compound  space group  case  experimental value  method  remark  result
Y₂C₃N₆  C2/m, monoclinic  -1.2% biaxial strain in the (001) plane  -  r2SCAN  -  volume 12.5 A^3/atom
Ca₂GdIn₉  I4/mmm, tetragonal  -  -  SevenNet-l3i5 (machine-learned potential)  -  G_Hill 11.12 GPa; E_VRH 30.47 GPa; elastic stiffness constant C11 55.74 GPa; elastic stiffness constant C12 28.29 GPa; elastic stiffness constant C13 33.36 GPa; elastic stiffness constant C33 49.80 GPa
MgInSnSb  P4mm, tetragonal  -  -  r²SCAN-L  -  volume 26.1 A^3/atom
KCN₅O₂  Cc, monoclinic  -  -  HSE06  -  cell parameter a 11.58 Å; b lattice parameter 5.207 Å; c-axis lattice parameter 8.802 Å; crystallographic density Dx 1.924 g/cm^3; mean nearest-neighbor separation 1.455 Å; ∠(a, c) of the conventional cell 94.86 deg
Sc₂Si₄O₁₁  P-1, triclinic  +1.6% uniaxial strain along [100], other dimensions held  -  HSE06+D3(BJ)  -  calculated minimum direct band gap 6.024 eV
L12 PtCo₃  -  -  -  PET-OMat-S (machine-learned potential)  -  volume 11.5 A^3/atom
Ti₈Mn₃Ag  P4/mmm, tetragonal  -  -  r2SCAN  -  volume 15.1 A^3/atom
Mg₆BiSbN  F-43m, cubic  +1% biaxial strain in the (001) plane  -  LDA  -  density of states N(E) averaged over approximately EF ± 0.2 eV 0.385 states/eV per atom
guanajuatite (Bi₂Se₃)  -  +1.5% uniaxial strain along [010]  unstrained Bi2Se3 (tetradymite, R-3m): band gap = 0.27 eV (298 K)  HSE06  -  calculated minimum direct band gap 1.480 eV
IrRh₂Fe₃Pd₂  Fmmm, orthorhombic  -  -  MACE-MPA-0 (machine-learned potential)  -  G_Hill 94.89 GPa; E_VRH 245.3 GPa; ν_VRH 0.292; longitudinal wave speed cL in a polycrystal 5.307 km s⁻¹; aggregate shear-wave velocity VS 2.874 km s⁻¹; θD from the mean sound velocity 395.6 K
MgCdZnTe₃  P6₃mc, hexagonal  -  -  PBEsol  -  calculated energy band gap 0.99 eV
Ti₂PSb  P6₃/mmc, hexagonal  +1% uniaxial strain along [11-20]  -  PBEsol  -  density of states N(E) averaged over approximately EF ± 0.2 eV 0.346 states/eV per atom; strain-induced change in total energy 0.592 meV atom⁻¹; longitudinal stress in uniaxial tension (+) or compression (−) 1.456 GPa
Mg2Pb3S3Se2  R-3m  -  -  PBEsol  -  volume 23.5 A^3/atom
Ag₂O  R-3m, rhombohedral  +1.2% biaxial strain in the (0001) plane  -  r2SCAN  -  density of states N(E) averaged over approximately EF ± 0.2 eV 0.640 states/eV per atom; strain-induced change in total energy 0.731 meV atom⁻¹; direction-averaged in-plane stress σip (positive for tension) 0.857 GPa
SiGe  I-4, tetragonal  -  -  r2SCAN  -  mh* (harmonic average over directions) 0.159 mₑ; G_Hill 63.39 GPa; E_VRH 152.1 GPa; elastic stiffness constant C11 158.8 GPa; elastic stiffness constant C12 41.98 GPa
MnFe₄Co₄Ni  P4mm, tetragonal  -  -  PBEsol  -  formation energy from the elements 0.04 eV/atom
TaAu₆Sb  P4/mmm, tetragonal  -  -  PBEsol  -  crystallographic density Dx 16.99 g/cm^3; mean nearest-neighbor separation 2.876 Å; cell parameter a 4.186 Å; c-axis lattice parameter 8.282 Å; mean Au-site bond distance (CN = 12) 2.950 Å
TiTaFeCo  F-43m, cubic  -2% biaxial strain in the (001) plane  -  PBEsol  -  crystallographic density Dx 10.94 g/cm^3; mean nearest-neighbor separation 2.569 Å; minimum distance from Ti to its nearest neighbors 2.569 Å; d_max from Ti to its first coordination shell 2.569 Å; strain component in the direction normal to (001) 2.248 %
KAu₂P  I-42d, tetragonal  -0.75% biaxial strain in the (001) plane  -  B3LYP  -  calculated energy band gap 1.84 eV
Na₂PdBr₆  R-3, rhombohedral  -  -  HSE06+D3(BJ)  -  conduction-band effective mass 1.18 mₑ
Cs₄CdZnSi₂  C2/m, monoclinic  -  -  PBEsol+D3(BJ)  doubtful: it includes the strain energy of another functional's geometry  formation energy from the elements -0.05 eV/atom
Pb3CdSnTe5  R3m  -0.8% biaxial strain in the (0001) plane  -  r2SCAN  -  cell parameter a 4.498 Å; c-axis lattice parameter 55.94 Å; crystallographic density Dx 7.577 g/cm^3; mean nearest-neighbor separation 3.171 Å; minimum distance from Cd to its nearest neighbors 3.077 Å; d_max from Cd to its first coordination shell 3.081 Å
Mg4PbSiO8  P3m1  -  -  PBEsol  -  formation energy from the elements -2.28 eV/atom
Ca₂VO₄  Pbam, orthorhombic  spins alternating (010) planes  -  sX-LDA  -  total magnetic moment per atom 0.00 μB/atom
MoS2  R-3m  on the lattice of NbS2  -  r²SCAN+D3(BJ)  -  elastic stiffness constant C13 1.99 GPa; elastic stiffness constant C33 35.46 GPa; elastic stiffness constant C44 9.50 GPa; ν_VRH 0.146
Sb₄N₆S  Pnnm, orthorhombic  -  -  HSE06  -  compression modulus 44 GPa
BeHg₄Se₅  I-4, tetragonal  -0.8% biaxial strain in the (100) plane  -  r2SCAN  -  volume 26.4 A^3/atom
Hf₃Zr₂Se₇Te₃  P3m1, trigonal  -  -  rev-vdW-DF2  -  density of states N(E) averaged over approximately EF ± 0.4 eV 0.243 states/eV per atom
Zr₂Ti₄TaMoGe₄  I4mm, tetragonal  -  -  PBEsol  -  cell parameter a 5.186 Å; c-axis lattice parameter 14.68 Å; crystallographic density Dx 7.918 g/cm^3; mean nearest-neighbor separation 2.647 Å
YOH  F-43m, cubic  on the lattice of LaOH  -  HSEsol  -  calculated minimum direct band gap 4.979 eV; mh* (harmonic average over directions) 1.526 mₑ
Zn₃PdGa₃Sn₂  P-62m, hexagonal  -  -  PET-MAD-S 1.6 (machine-learned potential)  doubtful: it relaxed to a cell whose proportions differ from the given one's by over 8%  formation energy from the elements 0.00 eV/atom
Ni2HfGe2  I4/mmm  -  -  rVV10  -  formation energy from the elements -0.35 eV/atom